crystal, system, theory, average O-Co bond length to the surface [Å], mean Q_Bader of a molecule's largest adsorbed fragment [e], "difference in cell dipole moment, inhibited minus uninhibited surface (positive if its positive end points outward) [e Å]"
wurtzite CoO(0001) with 5.7 bridging OH per nm² (a model of cobalt's native oxide), "inhibitor layer of ethanol (bound by EtOH + OH* → C2H5O* + H2O), 1.40 nm² cell, 0.7 molecules per nm²", r2SCAN+rVV10, 1.98, -0.67, 0.09